In-Ga-Zn oxide (amorphous, 1:4:1 metal atomic ratio), O atom (bonded to 1 In and 2 Ga; 3.44 Å from the defect) at interstitial H (charge -1; as a hydroxyl; nearest metals Ga at 2.4 Å, In at 2.7 Å, Ga at 3.0 Å, Ga at 3.3 Å and Ga at 3.4 Å) | r2SCAN (remark: not checked against measurements; a learned potential made the glass; metals trap two of the electrons, and in HSE06 such forms are almost never as stable as charge +1; includes a lasting rearrangement of the glass; without the cell's charged background, about 0.2 eV higher per unit of positive charge; with the core hole its sign may differ) | initial-state chemical shift of the O 1s binding energy from its mean in the defect-free film 0.25 eV | O 1s BE shift (initial state only, same atom, defective minus pristine) 0.12 eV
In-Ga-Zn oxide (amorphous, 1:3:2 metal atomic ratio), O atom (bonded to 2 Ga and 1 Zn; 2.87 Å from the defect) at an O vacancy (charge 0; the missing O was bonded to 2 Ga and 1 Zn; nearest metals Ga at 1.7 Å, Ga at 1.7 Å, Zn at 2.8 Å, Ga at 3.2 Å and Ga at 3.3 Å) | r2SCAN (remark: not checked against measurements; a learned potential made the glass; with the core hole its sign may differ) | initial-state chemical shift of the O 1s binding energy from its mean in the defect-free film 0.46 eV | O 1s BE shift (initial state only, same atom, defective minus pristine) 0.01 eV
In-Ga-Zn oxide (amorphous, 1:3:6 metal atomic ratio), O atom (bonded to 3 Zn; 2.77 Å from the defect) at an O vacancy holding one H (charge -1; as H on metal; the missing O was bonded to 4 Zn; nearest metals Zn at 1.6 Å, Zn at 1.8 Å, Zn at 1.8 Å, Zn at 2.3 Å and Zn at 3.1 Å) | r2SCAN (remark: not checked against measurements; a learned potential made the glass; metals trap two of the electrons, and in HSE06 such forms are almost never as stable as charge +1; without the cell's charged background, about 0.2 eV higher per unit of positive charge; with the core hole its sign may differ) | initial-state chemical shift of the O 1s binding energy from its mean in the defect-free film -0.66 eV | O 1s BE shift (initial state only, same atom, defective minus pristine) -0.19 eV
In-Ga-Zn oxide (amorphous, 10:1:1 metal atomic ratio), O atom (bonded to 4 In; 3.95 Å from the defect) at an O vacancy holding one H (charge +1; as H on metal; the missing O was bonded to 1 In, 1 Ga and 1 Zn; nearest metals Ga at 1.8 Å, Zn at 2.0 Å, In at 2.2 Å, In at 3.3 Å and In at 3.7 Å) | r2SCAN (remark: not checked against measurements; a learned potential made the glass; the structure isn't a minimum in HSE06; without the cell's charged background, about 0.2 eV higher per unit of positive charge; with the core hole its sign may differ) | initial-state chemical shift of the O 1s binding energy from its mean in the defect-free film -0.22 eV | O 1s BE shift (initial state only, same atom, defective minus pristine) 0.05 eV
In-Ga-Zn oxide (amorphous, 5:1:6 metal atomic ratio), O atom (bonded to 1 In, 1 Ga and 1 Zn; 3.70 Å from the defect) at interstitial H (charge -1; as a hydroxyl; nearest metals Zn at 2.3 Å, Zn at 2.4 Å, Zn at 2.5 Å, In at 2.9 Å and Zn at 2.9 Å) | r2SCAN (remark: not checked against measurements; a learned potential made the glass; it may ionize in a larger cell; metals trap two of the electrons, and in HSE06 such forms are almost never as stable as charge +1; includes a lasting rearrangement of the glass; without the cell's charged background, about 0.2 eV higher per unit of positive charge; with the core hole its sign may differ) | initial-state chemical shift of the O 1s binding energy from its mean in the defect-free film 0.33 eV | O 1s BE shift (initial state only, same atom, defective minus pristine) -0.11 eV
amorphous InGaZnO4 of low density (5.53 g/cm³), O atom (bonded to 2 In and 1 Ga; 3.79 Å from the defect) at an O vacancy with one H 2.5 Å away (charge -1; as H on metal; the missing O was bonded to 4 In; the metals nearest to the vacant site are In at 1.9 Å, In at 2.0 Å, In at 2.5 Å, In at 2.7 Å and Ga at 3.6 Å) | r2SCAN (remark: not checked against measurements; a learned potential made the glass; metals trap two of the electrons, and in HSE06 such forms are almost never as stable as charge +1; includes a lasting rearrangement of the glass; without the cell's charged background, about 0.2 eV higher per unit of positive charge; with the core hole its sign may differ) | initial-state chemical shift of the O 1s binding energy from its mean in the defect-free film 0.22 eV | O 1s BE shift (initial state only, same atom, defective minus pristine) 0.07 eV
amorphous indium gallium oxide with an atomic In:Ga ratio of 1:2, O atom (bonded to 3 In and 1 Ga; 2.41 Å from the defect) at an O vacancy holding one H (charge +1; as H on metal; the missing O was bonded to 3 In and 1 Ga; nearest metals Ga at 1.9 Å, In at 2.1 Å, In at 2.3 Å, In at 2.7 Å and In at 3.6 Å) | r2SCAN (remark: not checked against measurements; a learned potential made the glass; without the cell's charged background, about 0.2 eV higher per unit of positive charge; with the core hole its sign may differ) | initial-state chemical shift of the O 1s binding energy from its mean in the defect-free film 0.30 eV | O 1s BE shift (initial state only, same atom, defective minus pristine) 0.18 eV
amorphous indium gallium oxide with an atomic In:Ga ratio of 2:1, O atom (bonded to 2 In and 1 Ga; 3.87 Å from the defect) at an O vacancy holding one H (charge -1; as H on metal; the missing O was bonded to 2 In and 2 Ga; nearest metals In at 1.9 Å, Ga at 2.1 Å, In at 2.2 Å, Ga at 2.3 Å and Ga at 3.4 Å) | r2SCAN (remark: not checked against measurements; a learned potential made the glass; it may ionize in a larger cell; metals trap two of the electrons, and in HSE06 such forms are almost never as stable as charge +1; includes a lasting rearrangement of the glass; without the cell's charged background, about 0.2 eV higher per unit of positive charge; with the core hole its sign may differ) | initial-state chemical shift of the O 1s binding energy from its mean in the defect-free film -0.24 eV | O 1s BE shift (initial state only, same atom, defective minus pristine) -0.12 eV
In-Ga-Zn oxide (amorphous, 1:1:4 metal atomic ratio), O atom (bonded to 2 In and 2 Zn; 2.57 Å from the defect) at interstitial H (charge -1; as H on metal; nearest metals Zn at 1.9 Å, In at 1.9 Å, Zn at 2.2 Å, Zn at 2.5 Å and Zn at 3.2 Å) | r2SCAN (remark: not checked against measurements; a learned potential made the glass; usually not the lowest form at this charge; includes a lasting rearrangement of the glass; without the cell's charged background, about 0.2 eV higher per unit of positive charge; with the core hole its sign may differ) | initial-state chemical shift of the O 1s binding energy from its mean in the defect-free film -0.25 eV | O 1s BE shift (initial state only, same atom, defective minus pristine) -0.34 eV
In-Ga-Zn oxide (amorphous, 3:1:1 metal atomic ratio), O atom (bonded to 3 In and 1 Zn; 3.51 Å from the defect) at interstitial H (charge -1; as a hydroxyl; nearest metals Ga at 2.4 Å, In at 2.5 Å, In at 2.6 Å, Ga at 2.9 Å and In at 3.1 Å) | r2SCAN (remark: not checked against measurements; a learned potential made the glass; it may ionize in a larger cell; metals trap two of the electrons, and in HSE06 such forms are almost never as stable as charge +1; includes a lasting rearrangement of the glass; without the cell's charged background, about 0.2 eV higher per unit of positive charge; with the core hole its sign may differ) | initial-state chemical shift of the O 1s binding energy from its mean in the defect-free film -0.09 eV | O 1s BE shift (initial state only, same atom, defective minus pristine) 0.06 eV
amorphous indium zinc oxide with an atomic In:Zn ratio of 1:2, O atom (bonded to 2 In and 2 Zn; 3.92 Å from the defect) at an O vacancy holding two H (charge +2; as one H on metal and a hydroxyl; the missing O was bonded to 1 In and 3 Zn; nearest metals Zn at 1.9 Å, Zn at 2.0 Å, In at 2.2 Å, Zn at 2.2 Å and Zn at 2.8 Å) | r2SCAN (remark: not checked against measurements; a learned potential made the glass; without the cell's charged background, about 0.2 eV higher per unit of positive charge; with the core hole its sign may differ) | initial-state chemical shift of the O 1s binding energy from its mean in the defect-free film -0.62 eV | O 1s BE shift (initial state only, same atom, defective minus pristine) -0.04 eV
amorphous Ga-Zn oxide (Ga:Zn = 5:1), O atom (bonded to 2 Ga; to 2 Ga and 1 Zn without the defect; 3.59 Å from the defect) at an O vacancy (charge 0; the missing O was bonded to 2 Ga and 1 Zn; nearest metals Ga at 1.4 Å, Ga at 1.6 Å, Zn at 2.3 Å, Ga at 2.8 Å and Ga at 3.2 Å) | r2SCAN (remark: not checked against measurements; a learned potential made the glass; with the core hole its sign may differ) | initial-state chemical shift of the O 1s binding energy from its mean in the defect-free film -0.57 eV | O 1s BE shift (initial state only, same atom, defective minus pristine) -0.06 eV
In-Ga-Zn oxide (amorphous, 2:1:2 metal atomic ratio), O atom (neighbours Ga at 1.91 Å (which has 3 O), Ga at 1.98 Å (5 O), Zn at 2.03 Å (4 O), In at 2.29 Å (6 O); 2.97 Å from the defect) at an O vacancy (charge 0; the missing O was bonded to 1 In, 1 Ga and 1 Zn; nearest metals Ga at 1.6 Å, In at 1.6 Å, Zn at 2.0 Å, In at 3.3 Å and Zn at 3.4 Å) | r2SCAN (remark: not checked against measurements; a learned potential made the glass; with the core hole its sign may differ) | initial-state chemical shift of the O 1s binding energy from its mean in the defect-free film 0.43 eV | O 1s BE shift (initial state only, same atom, defective minus pristine) -0.41 eV
amorphous gallium zinc oxide with an atomic Ga:Zn ratio of 1:5, O atom (bonded to 1 Ga and 3 Zn; 2.99 Å from the defect) at an O vacancy (charge 0; the missing O was bonded to 1 Ga and 2 Zn; nearest metals Ga at 1.5 Å, Zn at 1.5 Å, Zn at 1.8 Å, Ga at 3.1 Å and Zn at 3.2 Å) | r2SCAN (remark: not checked against measurements; a learned potential made the glass; with the core hole its sign may differ) | initial-state chemical shift of the O 1s binding energy from its mean in the defect-free film 0.19 eV | O 1s BE shift (initial state only, same atom, defective minus pristine) -0.15 eV
In-Ga-Zn oxide (amorphous, 2:1:3 metal atomic ratio), O atom (neighbours In at 2.08 Å (which has 5 O), In at 2.09 Å (4 O), In at 2.18 Å (6 O); 2.61 Å from the defect) at an O vacancy (charge 0; the missing O was bonded to 3 In and 1 Zn; nearest metals In at 1.7 Å, Zn at 1.9 Å, In at 2.5 Å, In at 2.6 Å and In at 3.2 Å) | r2SCAN (remark: not checked against measurements; a learned potential made the glass; includes a lasting rearrangement of the glass; with the core hole its sign may differ) | initial-state chemical shift of the O 1s binding energy from its mean in the defect-free film -0.82 eV | O 1s BE shift (initial state only, same atom, defective minus pristine) -0.60 eV
amorphous In-Ga-Zn oxide (In:Ga:Zn = 1:2:1), O atom (bonded to 3 In and 1 Ga; to 2 In and 1 Ga without the defect; 3.33 Å from the defect) at interstitial H (charge -1; as a hydroxyl; nearest metals In at 2.7 Å, In at 2.9 Å, Ga at 3.1 Å, Ga at 3.2 Å and In at 3.2 Å) | r2SCAN (remark: not checked against measurements; a learned potential made the glass; metals trap two of the electrons, and in HSE06 such forms are almost never as stable as charge +1; includes a lasting rearrangement of the glass; without the cell's charged background, about 0.2 eV higher per unit of positive charge; with the core hole its sign may differ) | initial-state chemical shift of the O 1s binding energy from its mean in the defect-free film 0.17 eV | O 1s BE shift (initial state only, same atom, defective minus pristine) -0.23 eV